When SrIn (Fdd2) (r2SCAN structure, axes c < a < b) is calculated with r²SCAN (remark: its Fermi surface is small, so slight doping could change this greatly), the specific Sharvin conductance, (111) plane is 0.0479 ×10¹⁵ S/m².
We ran r²SCAN on Ge migration by the interstitial mechanism in C (Fd-3m) (path: the lowest for long-range travel, charge +2) and found that its migration energy barrier is 5.21 eV.
We ran PBEsol ΔSCF on r2SCAN+rVV10 geometries on a C atom (bonded to 3 H and N; one of 2 alike) of intact adsorbed 1,3-dimethylimidazol-2-ylidene on dried amorphous SiO2, with strained, exposed Si and 1.4 free OH per nm² (coverage 0.69 per nm²) (remark: its lab check passed, but had no case like this; one small patch, and a learned potential made the glass; the surface is metastable, as it has a lower form) and found that its C 1s XPS binding energy referred to the vacuum level of the surface before adsorption and calibrated to a single measured peak is 292.23 eV.
When wz-GaN:Mg,Hf with 8.33% Mg and 8.33% Hf as percentages of all cation sites ((0001)-oriented film at -2% biaxial strain, single Ga$_{40}$Mg$_{4}$Hf$_{4}$N$_{48}$ special quasirandom structure, monodomain) is calculated with DFT-LDA (remark: the same calculation in r2SCAN+rVV10 missed its lab check), the piezoelectric strain coefficient d$_{33}$,f of a clamped thin film, normal to the film plane is 2.54 pm/V.
When the {100}-microfaceted close-packed step (A step) on the (111) surface of cubic elemental rhodium (Rh) (Fm$\bar{3}$m) (unreconstructed, monatomic step, from vicinal (112), terrace width 6.2 Å) is calculated with LDA on rescaled PBEsol geometries (remark: the same calculation in r2SCAN+rVV10 missed its lab check), the ledge formation energy per edge repeat unit is 604 meV and the step energy per unit length is 227.7 meV/Å.
When an S vacancy near the interface of amorphous SiO2 on monolayer MoS2 (1.5 Å into the monolayer MoS2 from interface 1, total charge 0, reaction: the S vacancy + H2 → 2 H on its cations) is calculated with r2SCAN+rVV10 (remark: one path at one site in one model; not checked against measurements), the energy of reaction (final minus initial state) is -0.17 eV.
We ran r2SCAN+rVV10//rev-vdW-DF2 on AlCl3 adsorbate on Al3Ta(110), Al-terminated (remark: the same calculation in rev-vdW-DF2 missed its lab check on binding energies) and found that its Gibbs adsorption energy within the harmonic approximation at 200 °C and 10 Pa is -1.17 eV, its Gibbs adsorption energy within the harmonic approximation at 300 °C and 10 Pa is -0.92 eV and its Gibbs adsorption energy within the harmonic approximation at 400 °C and 10 Pa is -0.67 eV.
When the metal atom (of those within 4 Å) whose 1s level changes most at interstitial H (charge +1) in amorphous 3:2:1 indium-gallium-zinc oxide is calculated with r²SCAN (remark: such values missed their lab check, which had only other elements; a learned potential made the glass; some sites include a lasting rearrangement of the glass), the mean magnitude of the ¹¹⁵In quadrupolar coupling constant C_Q over 4 sites where that atom is In is 279 MHz, the minimum magnitude of the ¹¹⁵In quadrupolar coupling constant C_Q over 4 In sites is 108 MHz, the unsigned quadrupolar coupling C_Q of the ¹¹⁵In nucleus, greatest value among 4 sites where the species is In is 366 MHz and the 1σ spread in the magnitude of C_Q(¹¹⁵In) across 4 In sites is 118 MHz.
When tetrakis(dimethylamido)hafnium adsorbed on a full inhibitor layer of butylamine (bound by BuNH2 → C4H10N* + ½ H2; 6.1 per nm²), less one molecule per cell, on bare Cu(111) slab (in-plane cell area 1.48 nm²) is calculated with transition-state theory on r2SCAN+rVV10 (remark: not checked against measurements; with estimated vibrations), the log10 k$_{des}$ (k$_{des}$ in s⁻¹) for desorption of the intact molecule at 150 °C is 12.8.
When a slab model of the antipolar orthorhombic Pbca HfO$_{2}$ (100) surface (free-standing, 6 cation layers) (hkl in the 10.0 × 5.2 × 5.0 Å cell setting, 1 HCl/26 Å² adsorbed on each face) is calculated with r2SCAN+rVV10 (remark: the same calculation in HSE06 missed its lab check; sensitive to the arrangement of H; the k-mesh can miss a band edge), the mean bulk-based ionization potential (IP) of the top and bottom surfaces is 8.65 eV.
We ran r2SCAN+rVV10 on the reaction [C2H5O]* + HfCp2Me2 → Me* + [C2H5O]Hf(C5H5)2Me (HfCp2Me2 = bis(cyclopentadienyl)dimethylhafnium) at a full inhibitor layer of ethanol (bound by EtOH → C2H5O* + ½ H2; 6.7 per nm²) on bare W(110) slab (in-plane cell area 1.48 nm²) (remark: not checked against measurements; the separated products may be too high) and found that its ΔE$_{r}$ for non-interacting reactants going to non-interacting products is 0.52 eV.
When the reaction Si2H6(g) → SiH3* + SiH3* (dissociative adsorption; SiH3 goes to the Si atom and SiH3 to the Ge atom) at the two atoms of one dimer (bare Si and bare Ge) on otherwise hydrogen-covered Si$_{0.5}$Ge$_{0.5}$(001)-(2×1) surface, epitaxially strained to the Si lattice parameter (−2.0%) (in-plane supercell area 2.36 nm²) is calculated with HSE06-D3(BJ)//r2SCAN+rVV10 with a ωB97M-V cluster correction (remark: r2SCAN+rVV10 missed its lab check on barriers; one random arrangement of the alloy), the surface reaction barrier from the adsorbed reactant, E$_{act}$ is 1.02 eV, the energy of the transition state above the separated reactants is 0.34 eV, the backward reaction barrier is 2.85 eV and the maximum uphill energy along the reaction pathway, from any state to any later one is 1.02 eV.